First-principles data

inward diffusion of H at the Ni-terminated δ-Ni2Si(100) surface, axes b < a < c, 1.9 H atoms/nm², from its most stable site up to 2.15 Å deep to that 2.15 to 4.3 Å deep, no tunneling
functional: RPBE + harmonic transition-state theory on rescaled rev-vdW-DF2 geometries and vibrations
remark: not checked against measurements
log10 k (k in s⁻¹) at 200 °C: 7.5
log10 k (k in s⁻¹) at 300 °C: 8.5
log10 k (k in s⁻¹) at 400 °C: 9.2

a-InGaZnO4 (cooling rate 270 K/ps), O atom (neighbours Zn at 1.96 Å (which has 4 O), Zn at 1.98 Å (4 O), In at 2.05 Å (4 O); 2.93 Å from the defect) at an O vacancy (charge +2; the missing O was bonded to 1 In and 2 Zn; nearest metals Zn at 1.9 Å, Zn at 2.3 Å, In at 2.4 Å, Zn at 3.3 Å and In at 3.3 Å)
functional: DFT-r2SCAN
remark: not checked against measurements; a learned potential made the glass; without the cell's charged background, about 0.2 eV higher per unit of positive charge; with the core hole its sign may differ
O 1s binding energy shift in the initial-state approximation, relative to the O mean in the pristine film: 0.16 eV
initial-state chemical shift of the O 1s XPS binding energy from the same atom's defect-free value: 0.40 eV

magnesium oxide (MgO) (No. 225), Cd on the Mg site (Cd_Mg), neutral, 1e20 defects/cm³
functional: PBEsol (partly with r2SCAN force constants) + T-matrix and Boltzmann transport
remark: the same calculation in r2SCAN missed its lab check
lattice thermal conductivity reduction at 300 K: 24 %
increase in thermal resistivity at 300 K: 5.8 m K/kW

elementary step CH3NC(CH3)NCH* + O* → CH3NC(CH3)NC* + OH* on Ru(10-15)
functional: harmonic transition-state theory on rev-vdW-DF2
remark: this method missed its lab check on barriers
lg(kf/s⁻¹) at 200 °C, site-normalised, unit coverages: 0.1
lg(kf/s⁻¹) at 300 °C, site-normalised, unit coverages: 2.5
lg(kf/s⁻¹) at 400 °C, site-normalised, unit coverages: 4.2
base-10 logarithm of the per-site reverse rate constant in s⁻¹ at 300 °C and unit coverages: 1.1

beta-gallium oxide, complex of S on the O site and a vacancy on the O sublattice (S_O–V_O), charge 0, on the O site with 3 Ga at 1.84 to 1.94 Å, atom: O with 3 Ga at 1.84 to 1.96 Å, 2.8 Å from the defect
functional: DFT-r2SCAN
QTAIM atomic charge of O in the ground state: -1.29 e
O Bader charge variation ΔQ with respect to the perfect lattice: 0.01 e

a-C:H network whose H atomic fraction is 36% (represented by C96H54), one N2 molecule, at one cell's lowest site, centred 2.69 Å from the nearest atom of the undisturbed glass, closest contact N to H 2.62 Å, at rest
functional: r2SCAN+rVV10
remark: the glass is a bond-switching model; for the intact gas, which may also react with the glass
rigid-host harmonic ω_max of the guest: 2480 cm⁻¹
harmonic vibrational frequency of the guest's 2nd highest mode with the glass atoms frozen: 120 cm⁻¹
ω_harm of the guest (3rd highest mode, fixed host): 100 cm⁻¹
4th highest harmonic eigenfrequency of the guest with the glass immobilised: 70 cm⁻¹
5th highest harmonic eigenfrequency of the guest with the glass immobilised: 40 cm⁻¹

V_O–S complex near the a-HfO2/a-In3GaZn2O8 interface, 0.1 Å into the amorphous HfO2 from interface 1
functional: DFT-HSE06
remark: one site in one model
net magnetic moment (spin only) in charge state +3: 1 Bohr magnetons
S–O bond length, the shortest bond of the S atom, in charge state +3: 1.587 Å
Q(S) from IAO analysis, charge state +3: 0.37 e
largest atomic Hirshfeld spin population, on S, charge state +3: 0.57 Bohr magnetons

titanium disilicide (TiSi2) (No. 70), H at a vacancy trap on the Si sublattice, H next to 1 Si and 2 Ti
functional: DFT-r2SCAN
QTAIM atomic charge q(H): -0.55 e
volume of the H atom's Bader basin: 6.1 Å3